Calculated properties

ωB97M-V//ωB97X-D3(BJ) gives the gas-phase oxidative addition IrCp(CO) + SiH2Cl2 → IrH(SiHCl2)Cp(CO) (remark: this method missed its lab check on activation energies; strong spin-orbit coupling is left out) a ΔH‡ (298 K, triplet path, vs. separated reactants) of -2.2 kJ/mol.

ωB97M-V//PBE0-D3(BJ) gives the gas-phase reaction GaEt → GaH + C2H4 (remark: this method missed its lab check; the saddle lies below the separated products) an enthalpy of activation at 298 K (one step) of 98.4 kJ/mol, a one-step Gibbs energy of the transition state relative to the reactants at 298 K and 1 bar of 102 kJ/mol, a one-step Gibbs energy of the transition state relative to the reactants at 500 K and 1 bar of 105 kJ/mol and a one-step Gibbs energy of the transition state relative to the reactants at 700 K and 1 bar of 107 kJ/mol.

PW6B95-D3(BJ)//ωB97X-D3(BJ) gives the gas-phase abstraction Ir(acac)(CO)2 + OH → Ir(CH3C(O)CHC(CH2)O)(CO)2 + H2O (acac: acetylacetonate) (remark: the same calculation in ωB97M-V missed its lab check on activation energies) an activation enthalpy at 298 K relative to the separated reactants on the doublet surface of -10.0 kJ/mol.

ωB97M(2)//PBE0-D3(BJ) predicts that the gas-phase reaction Sb(OEt)3 → Sb(OH)(OEt)2 + C2H4 (remark: not checked against measurements) has an enthalpy of activation at 298 K (one step) of 251.5 kJ/mol.

r²SCAN-D4//ωB97X-D3(BJ) gives the exchange reaction SiF<sub>4</sub>(g) + BH<sub>3</sub>(g) → SiHF<sub>3</sub>(g) + BH<sub>2</sub>F(g) (remark: not checked against measurements) a 298 K activation enthalpy for the singlet channel measured from the separated-reactant asymptote of 45.9 kJ/mol.

CCSD(T)//ωB97X-D3(BJ) gives the gas-phase silylation reaction WF<sub>6</sub> + SiH<sub>4</sub> → W(SiH<sub>3</sub>)F<sub>5</sub> + HF (remark: not checked against measurements; its basis overbinds saddles with such heavy atoms, so the barrier is probably too low) a 298 K activation enthalpy for the singlet channel measured from the separated-reactant asymptote of 217.9 kJ/mol.

PW6B95-D3(BJ)//ωB97X-D3(BJ) gives the gas-phase reaction Al(CH3)3 + Si(NH2)(OSiH3)3 → Al(CH3)2(NH2) + Si(CH3)(OSiH3)3 (second reactant: a molecular model of an amino group on oxide; surface modeled: silicon oxynitride) (remark: not checked against measurements) a 298 K activation enthalpy for the singlet channel measured from the separated-reactant asymptote of 9.0 kJ/mol.

PBE0-D3(BJ) gives the gas-phase reaction Ru(EtCp)(dmpd) + H2O → Ru(EtCp)(OH) + Hdmpd (dmpd: 2,4-dimethylpentadienyl) (remark: not checked against measurements; the saddle lies below the separated products; the barrier from the reactants' complex may be much higher) a H<sub>TS</sub> − ΣH(separated reactants) at 298 K, one step of 80.7 kJ/mol and a ΔS<sub>act</sub> at 298 K, 1 bar (one step, reactants at infinite separation) of -159 J/(mol K).